First-principles data

formula; system; theory; remark; homogeneous-switching coercive field from the path's steepest slope, forward [MV/cm]; homogeneous-switching coercive field from the path's steepest slope, backward [MV/cm]
Ce-alloyed polar Pca2₁ Hf0.5Zr0.5O2 with Ce on 9.38% of cation sites; fully relaxed, one Zr15Hf14Ce3O64 SQS, uniform shift-across (SA) switching path through Pbcm, O passing through the cation planes; LDA; "the same calculation in r2SCAN+rVV10 missed its lab check; real films switch at far lower fields"; 15.6; 15.5
polar orthorhombic (Pca21) ZrO2 with Mg on 3.12% of the cation sites and compensating vacancies on 1.56% of the O sites; (001)-oriented film at +2% epitaxial strain, biaxial, one Zr31MgO63 special quasirandom structure, uniform switching in which polar layers become spacers and vice versa; r²SCAN; "the same calculation in r2SCAN+rVV10 missed its lab check; real films switch at far lower fields"; 30.6; 23.9
polar orthorhombic (Pca21) Hf0.5Zr0.5O2 with Ca on 3.12% of the cation sites and compensating vacancies on 1.56% of the O sites; (111) thin film, in-plane biaxial strain +1%, one Zr16Hf15CaO63 quasirandom supercell, homogeneous ferroelectric switching with the path passing through the tetragonal polymorph; r2SCAN+rVV10; "this method missed its lab check; real films switch at far lower fields"; 10.4; 7.6
HfO2 in the polar orthorhombic Pca2_1 structure doped with Sn at 6.25% of cation sites and containing uncompensated O vacancies at 1.56% of O sites; σ = 0, one Hf30Sn2O63 SQS supercell, coherent polarization reversal with polar/spacer layer exchange; PBEsol; "the same calculation in r2SCAN+rVV10 missed its lab check; real films switch at far lower fields"; 14.0; 11.7